DFT results

* Ta<sub>2</sub>O<sub>5</sub> (space group C2/m): r2SCAN shifted to the HSE06 gap onset of direct absorption at 1 per μm 4.73 eV, calculated onset above band gap 0.90 eV, onset of direct absorption at 10 per μm 4.86 eV, direct absorption at 589 nm 0.00 per μm, efficiency of an ideal solar cell 0.5 μm thick by direct absorption 0.0 %
* ordered Rb0.25K0.5Na0.25Cl (space group Cmcm, No. 63): r2SCAN+rVV10 shifted to the HSE06 gap onset of direct absorption at 1 per μm 6.16 eV, calculated onset above band gap 0.06 eV, onset of direct absorption at 10 per μm 7.13 eV, direct absorption at 589 nm 0.00 per μm, efficiency of an ideal solar cell 0.5 μm thick by direct absorption 0.0 %
* C<sub>2</sub>H<sub>2</sub>Cl<sub>2</sub>N<sub>2</sub>PbS<sub>2</sub> (space group P2<sub>1</sub>2<sub>1</sub>2<sub>1</sub>): r2SCAN+rVV10 shifted to the HSE06 gap onset of direct absorption at 1 per μm 3.81 eV, calculated onset above band gap 0.11 eV, onset of direct absorption at 10 per μm 3.84 eV, direct absorption at 589 nm 0.00 per μm, efficiency of an ideal solar cell 0.5 μm thick by direct absorption 0.2 %
* Li<sub>2</sub>C<sub>2</sub>N<sub>8</sub>·2H<sub>2</sub>O (space group P-1): r2SCAN+rVV10 shifted to the HSE06 gap onset of direct absorption at 1 per μm 5.77 eV, calculated onset above band gap 0.22 eV, onset of direct absorption at 10 per μm 5.77 eV, direct absorption at 589 nm 0.00 per μm, efficiency of an ideal solar cell 0.5 μm thick by direct absorption 0.0 %
* C<sub>4</sub>H<sub>10</sub>Cl<sub>2</sub>GaN (space group P2<sub>1</sub>/c): r2SCAN+rVV10 shifted to the HSE06 gap onset of direct absorption at 1 per μm 6.43 eV, calculated onset above band gap 0.25 eV, onset of direct absorption at 10 per μm 6.78 eV, direct absorption at 589 nm 0.00 per μm, efficiency of an ideal solar cell 0.5 μm thick by direct absorption 0.0 %
* CdLi2GeF8 (space group Cmmm): r2SCAN shifted to the HSE06 gap onset of direct absorption at 1 per μm 7.22 eV, calculated onset above band gap 0.83 eV, onset of direct absorption at 10 per μm 7.88 eV, direct absorption at 589 nm 0.00 per μm, efficiency of an ideal solar cell 0.5 μm thick by direct absorption 0.0 %
* Fr<sub>2</sub>LiGaF<sub>6</sub> (space group P-3m1): r2SCAN shifted to the HSE06 gap onset of direct absorption at 1 per μm 8.36 eV, calculated onset above band gap 0.15 eV, onset of direct absorption at 10 per μm 9.08 eV, direct absorption at 589 nm 0.00 per μm, efficiency of an ideal solar cell 0.5 μm thick by direct absorption 0.0 %
* BaSrZnS<sub>3</sub> (space group Pnma): r2SCAN+rVV10 shifted to the HSE06 gap onset of direct absorption at 1 per μm 3.71 eV, calculated onset above band gap 0.56 eV, onset of direct absorption at 10 per μm 4.18 eV, direct absorption at 589 nm 0.00 per μm, efficiency of an ideal solar cell 0.5 μm thick by direct absorption 0.7 %
* RbCaUBr<sub>6</sub> (space group P-31c): r2SCAN+U shifted to the HSE06 gap onset of direct absorption at 1 per μm 3.31 eV, calculated onset above band gap 0.01 eV, onset of direct absorption at 10 per μm 3.61 eV, direct absorption at 589 nm 0.00 per μm, efficiency of an ideal solar cell 0.5 μm thick by direct absorption 1.9 %
* Er<sub>2</sub>Cu<sub>2</sub>O<sub>5</sub> (space group Pna2<sub>1</sub>): r2SCAN shifted to the HSE06 gap (remark: 4f levels left out) onset of direct absorption at 1 per μm 3.66 eV, calculated onset above band gap 0.04 eV, onset of direct absorption at 10 per μm 4.38 eV, direct absorption at 589 nm 0.00 per μm, efficiency of an ideal solar cell 0.5 μm thick by direct absorption 0.6 %
* LuCuS2 (space group Pnma): r2SCAN shifted to the HSE06 gap onset of direct absorption at 1 per μm 3.05 eV, calculated onset above band gap 0.34 eV, onset of direct absorption at 10 per μm 3.44 eV, direct absorption at 589 nm 0.00 per μm, efficiency of an ideal solar cell 0.5 μm thick by direct absorption 3.7 %
* PtC<sub>4</sub>N<sub>2</sub>H<sub>16</sub>Cl<sub>6</sub> (space group Immm): r2SCAN+rVV10 shifted to the HSE06 gap onset of direct absorption at 1 per μm 3.85 eV, calculated onset above band gap 0.26 eV, onset of direct absorption at 10 per μm 4.40 eV, direct absorption at 589 nm 0.00 per μm, efficiency of an ideal solar cell 0.5 μm thick by direct absorption 0.3 %